Calculated properties

Ca₂O₄Pt (Pbam)
functional: r2SCAN shifted to the HSE06 gap
refractive index at long wavelengths: 2.14
electronic permittivity: 4.60
refractive index at 589 nm: 2.21
birefringence at long wavelengths: 0.169
birefringence at 589 nm: 0.190
Abbe number: 21

CaH₂O₂ (C2/c)
functional: r2SCAN shifted to the HSE06 gap
refractive index at long wavelengths: 1.63
electronic permittivity: 2.65
refractive index at 589 nm: 1.64
birefringence at long wavelengths: 0.011
birefringence at 589 nm: 0.011
Abbe number: 60
expt.: CaH2O2 (portlandite): refractive index 1.574 (single tabulated value); CaH2O2 (portlandite, P-3m1): size of the birefringence 0.029 (optically negative)

γ-Li₃O₄V
functional: r2SCAN shifted to the HSE06 gap
refractive index at long wavelengths: 1.83
electronic permittivity: 3.36
refractive index at 589 nm: 1.87
birefringence at long wavelengths: 0.003
birefringence at 589 nm: 0.003
Abbe number: 31

Bi₃NbO₉Ti (I4mm)
functional: r2SCAN shifted to the HSE06 gap+SOC
refractive index at long wavelengths: 2.50
electronic permittivity: 6.23
refractive index at 589 nm: 2.62
birefringence at long wavelengths: 0.130
birefringence at 589 nm: 0.159
Abbe number: 17

Cl₆CoCsSc (C2)
functional: r2SCAN+U+rVV10 shifted to the HSE06 gap
refractive index at long wavelengths: 1.70
electronic permittivity: 2.88
refractive index at 589 nm: 1.73
birefringence at long wavelengths: 0.012
birefringence at 589 nm: 0.015
Abbe number: 33

S₂Th (Fm3̄m)
functional: r2SCAN shifted to the HSE06 gap
refractive index at long wavelengths: 2.67
electronic permittivity: 7.13
refractive index at 589 nm: 2.86
Abbe number: 11
onset of direct absorption at 1 per μm: 3.52 eV
calculated onset above band gap: 0.18 eV

ILiSrTe (R3̄m)
functional: r2SCAN+rVV10 shifted to the HSE06 gap
refractive index at long wavelengths: 2.08
electronic permittivity: 4.32
refractive index at 589 nm: 2.17
birefringence at long wavelengths: 0.006
birefringence at 589 nm: 0.010
Abbe number: 16

ClPo (C2/m)
functional: r2SCAN shifted to the HSE06 gap+SOC
refractive index at long wavelengths: 3.46
electronic permittivity: 12.0
refractive index at 589 nm: 3.73
birefringence at long wavelengths: 1.211
birefringence at 589 nm: 1.201
onset of direct absorption at 1 per μm: 1.06 eV

NiCo3O8 (Cmc21)
functional: r2SCAN+U shifted to the HSE06 gap
refractive index at long wavelengths: 3.13
electronic permittivity: 9.82
refractive index at 589 nm: 4.16
birefringence at long wavelengths: 0.047
birefringence at 589 nm: 0.595
onset of direct absorption at 1 per μm: 2.04 eV

AlIrNiTi (F4̄3m)
functional: r2SCAN shifted to the HSE06 gap
refractive index at long wavelengths: 5.68
electronic permittivity: 32.3
refractive index at 589 nm: 2.23
onset of direct absorption at 1 per μm: 1.38 eV
calculated onset above band gap: 0.16 eV
onset of direct absorption at 10 per μm: 1.42 eV

CuO₁₄S₂Sm₂Te₂ (P1̄)
functional: r2SCAN shifted to the HSE06 gap
refractive index at long wavelengths: 1.77
electronic permittivity: 3.13
refractive index at 589 nm: 1.79
birefringence at long wavelengths: 0.082
birefringence at 589 nm: 0.091
Abbe number: 55

I₆PaSc (C2/m)
functional: r2SCAN+rVV10 shifted to the HSE06 gap
refractive index at long wavelengths: 2.66
electronic permittivity: 7.05
refractive index at 589 nm: 2.02
birefringence at long wavelengths: 1.219
birefringence at 589 nm: 1.309
onset of direct absorption at 1 per μm: 1.09 eV

C₁₇H₁₇ClN₂O₃ (P1̄)
functional: r2SCAN+rVV10 shifted to the HSE06 gap
refractive index at long wavelengths: 1.76
electronic permittivity: 3.09
refractive index at 589 nm: 1.80
birefringence at long wavelengths: 0.251
birefringence at 589 nm: 0.292
Abbe number: 21

ScAlSe3 (Ama2)
functional: r2SCAN+rVV10 shifted to the HSE06 gap
refractive index at long wavelengths: 2.46
electronic permittivity: 6.07
refractive index at 589 nm: 2.68
birefringence at long wavelengths: 0.138
birefringence at 589 nm: 0.212
onset of direct absorption at 1 per μm: 2.52 eV

Cl₆Hg₂In₂Zr (C2/m)
functional: r2SCAN+rVV10 shifted to the HSE06 gap
refractive index at long wavelengths: 2.48
electronic permittivity: 6.13
refractive index at 589 nm: 3.16
birefringence at long wavelengths: 0.528
birefringence at 589 nm: 1.584
onset of direct absorption at 1 per μm: 1.66 eV

O₇WY₃ (C222₁)
functional: r2SCAN+U shifted to the HSE06 gap
refractive index at long wavelengths: 2.14
electronic permittivity: 4.56
refractive index at 589 nm: 2.25
birefringence at long wavelengths: 0.068
birefringence at 589 nm: 0.063
onset of direct absorption at 1 per μm: 2.04 eV

Fe₂Mn₃O₈ (C2/m)
functional: r2SCAN+U shifted to the HSE06 gap
refractive index at long wavelengths: 2.86
electronic permittivity: 8.18
refractive index at 589 nm: 2.38
birefringence at long wavelengths: 0.731
birefringence at 589 nm: 0.312
onset of direct absorption at 1 per μm: 1.13 eV

Br₆GeLi₂Mg (R3)
functional: r2SCAN+rVV10 shifted to the HSE06 gap
refractive index at long wavelengths: 2.07
electronic permittivity: 4.28
refractive index at 589 nm: 2.15
birefringence at long wavelengths: 0.004
birefringence at 589 nm: 0.003
Abbe number: 17

InScSe₃Zn (Cmcm)
functional: r2SCAN+rVV10 shifted to the HSE06 gap
refractive index at long wavelengths: 2.96
electronic permittivity: 8.78
refractive index at 589 nm: 3.43
birefringence at long wavelengths: 0.016
birefringence at 589 nm: 0.107
onset of direct absorption at 1 per μm: 2.14 eV

Na₃O₁₂Sc₂V₃ (Ia3̄d)
functional: r2SCAN shifted to the HSE06 gap
refractive index at long wavelengths: 1.98
electronic permittivity: 3.94
refractive index at 589 nm: 2.04
Abbe number: 25
onset of direct absorption at 1 per μm: 4.96 eV
calculated onset above band gap: 0.15 eV

BaScBS4 (P21/m)
functional: r2SCAN shifted to the HSE06 gap
refractive index at long wavelengths: 2.42
electronic permittivity: 5.84
refractive index at 589 nm: 2.56
birefringence at long wavelengths: 0.082
birefringence at 589 nm: 0.109
onset of direct absorption at 1 per μm: 2.86 eV

F₂O₄V₃ (P1̄)
functional: r2SCAN+U shifted to the HSE06 gap
refractive index at long wavelengths: 2.51
electronic permittivity: 6.28
refractive index at 589 nm: 3.18
birefringence at long wavelengths: 0.584
birefringence at 589 nm: 1.320
onset of direct absorption at 1 per μm: 1.79 eV

B₂CrO₄ (C2/c)
functional: r2SCAN+U shifted to the HSE06 gap
refractive index at long wavelengths: 1.78
electronic permittivity: 3.17
refractive index at 589 nm: 1.80
birefringence at long wavelengths: 0.056
birefringence at 589 nm: 0.064
Abbe number: 51

Na8OI3Br3 (R-3m)
functional: r2SCAN+rVV10 shifted to the HSE06 gap
refractive index at long wavelengths: 1.68
electronic permittivity: 2.81
refractive index at 589 nm: 1.71
birefringence at long wavelengths: 0.010
birefringence at 589 nm: 0.011
Abbe number: 29

Br₆HgSrTl₂ (R3)
functional: r2SCAN+rVV10 shifted to the HSE06 gap
refractive index at long wavelengths: 2.01
electronic permittivity: 4.04
refractive index at 589 nm: 2.09
birefringence at long wavelengths: 0.050
birefringence at 589 nm: 0.057
Abbe number: 16

CuKLu₂S₄ (Cmcm)
functional: r2SCAN shifted to the HSE06 gap
refractive index at long wavelengths: 2.38
electronic permittivity: 5.66
refractive index at 589 nm: 2.52
birefringence at long wavelengths: 0.114
birefringence at 589 nm: 0.141
onset of direct absorption at 1 per μm: 2.46 eV

LiPuRbS₃ (Cmcm)
functional: r2SCAN+rVV10 shifted to the HSE06 gap
refractive index at long wavelengths: 2.36
electronic permittivity: 5.55
refractive index at 589 nm: 2.97
birefringence at long wavelengths: 0.427
birefringence at 589 nm: 1.120
onset of direct absorption at 1 per μm: 2.17 eV

Nd₃O₇P (C2/m)
functional: r2SCAN shifted to the HSE06 gap
refractive index at long wavelengths: 1.82
electronic permittivity: 3.32
refractive index at 589 nm: 1.85
birefringence at long wavelengths: 0.054
birefringence at 589 nm: 0.059
Abbe number: 50

Rb3K3Te2S4 (P-62m)
functional: r2SCAN+rVV10 shifted to the HSE06 gap
refractive index at long wavelengths: 1.96
electronic permittivity: 3.86
refractive index at 589 nm: 2.13
birefringence at long wavelengths: 0.534
birefringence at 589 nm: 0.804
onset of direct absorption at 1 per μm: 2.94 eV

AlO₄Sb (Pnc2)
functional: r2SCAN shifted to the HSE06 gap
refractive index at long wavelengths: 1.87
electronic permittivity: 3.51
refractive index at 589 nm: 1.90
birefringence at long wavelengths: 0.048
birefringence at 589 nm: 0.048
Abbe number: 46

Cl₁₂Mg₅V (C2/m)
functional: r2SCAN+U+rVV10 shifted to the HSE06 gap
refractive index at long wavelengths: 1.71
electronic permittivity: 2.94
refractive index at 589 nm: 1.73
birefringence at long wavelengths: 0.030
birefringence at 589 nm: 0.032
Abbe number: 54

SrBiO3 (P21/c)
functional: r2SCAN shifted to the HSE06 gap
refractive index at long wavelengths: 2.50
electronic permittivity: 6.23
refractive index at 589 nm: 4.59
birefringence at long wavelengths: 0.054
birefringence at 589 nm: 0.474
onset of direct absorption at 1 per μm: 2.02 eV